DFT results

BaSn2Te3 (No. 164), +1.2% uniaxial strain along [0001] / PBE0 / calculated direct band gap 1.377 eV
Co9InSn2 (P-3m1) / DFT-PBEsol / total magnetic moment per atom 1.02 μB/atom
Sc4InB2N7 (No. 166), at 4.5 GPa / MACE-MPA-0 (machine-learned potential) / atomic volume 10.1 Å3/atom
RuFeCoGa (No. 216) / MACE-MPA-0 (machine-learned potential) / softest optical mode frequency at q = 0 (negative if unstable) 189.7 cm-1
Cu6InSn (P-6m2), -1.5% biaxial strain in the (0001) plane / optPBE-vdW / atomic volume 14.6 Å3/atom
ThCr2Si2-type BaPd2As2, at 1.5 GPa / PET-OMAD-S (machine-learned potential) (remark: without LO-TO splitting) / highest optical phonon frequency at Γ 184 cm-1
Al5Ga3P4As4 (No. 1), -3% uniaxial strain along [100] / mBEEF / density of states N(E) averaged over approximately EF ± 0.4 eV 0.243 states/eV per atom
SrAg2SnS3Se (No. 1), +0.75% uniaxial strain along [010] / DFT-r2SCAN / strain energy 0.109 meV per atom / uniaxial stress (tension positive) 0.234 GPa
Th2NiSnN2As2 (No. 115) / DFT-PBEsol / atomic volume 18.3 Å3/atom
W2FePt9 (No. 123) / DFT-r2SCAN / ΔEf -0.18 eV per atom
Mg4Mo3WN8 (No. 44) / MGGAC / calculated direct band gap 1.809 eV
Mn6Te5S (No. 155) / SevenNet-0 (machine-learned potential) (remark: not the ground state) / G_Hill 20.35 GPa / Young's modulus (Voigt–Reuss–Hill average) 52.49 GPa / elastic modulus C11 73.47 GPa / elastic modulus C12 26.77 GPa / elastic modulus C13 29.28 GPa / elastic modulus C33 58.26 GPa
BaCaSn2O6 (No. 123) / DFT-r2SCAN / calculated direct band gap 2.110 eV
Nb2MoO8 (No. 35), +1% biaxial strain in the (001) plane / GW (G0W0 from PBEsol) / calculated electronic band gap 2.63 eV
Hf5S2Se6Te2 (P3m1), +2.4% biaxial strain in the (0001) plane, other dimensions held / HSE06+D3(BJ) / calculated direct band gap 0.918 eV
Rh2Al3 (No. 139) / DFT (LDA) / density of states N(E) averaged over approximately EF ± 0.2 eV 0.549 states/eV per atom
Ba4NiBiO8 (No. 65), +1.5% uniaxial strain along [001] / DFT-r2SCAN / atomic volume 16.1 Å3/atom
RbCuSi2 (P42/mmc) / DFT-PBEsol (remark: doubtful: it relaxed to a cell whose proportions differ from the given one's by over 8%) / hole conductivity effective mass (directional harmonic mean) 0.206 m_0
cristobalite-type GeO2 (No. 92), -1.6% uniaxial strain along [110] / DFT-PBEsol / a 4.953 Å / unit cell dimension c 7.209 Å / theoretical density 3.930 g/cm³ / mean distance to the closest neighbouring atom 1.754 Å / d_min(O–first shell) 1.754 Å / maximum first-shell bond length around oxygen 1.758 Å [experiment: unstrained GeO2 (argutite, P42/mnm): density = 6.28 g/cm³ (from X-ray cell); unstrained GeO2 (α-cristobalite type, P41212): a = 4.99, c = 7.06 Å]
Ba2CaMgCd2Sb2As2 (Cm) / PET-MAD-S 1.6 (machine-learned potential) / ΔEf -0.97 eV per atom
B6As (No. 166), +2.25% shear strain between [0001] and [11-20] / DFT (LDA) (remark: doubtful) / hole conductivity effective mass (directional harmonic mean) 0.782 m_0
La6YSe8 (No. 225) / DFT-PBEsol (remark: without LO-TO splitting) / highest optical phonon frequency at Γ 190 cm-1
Cu3CoPtNi (No. 99) / DFT (LDA) (remark: doubtful: it includes the strain energy of another functional's geometry) / ΔEf 0.12 eV per atom
C11b Zr2Cu / vdW-DF2 / density of states N(E) averaged over approximately EF ± 0.2 eV 0.689 states/eV per atom / mean Fermi speed 3.735 10⁵ m/s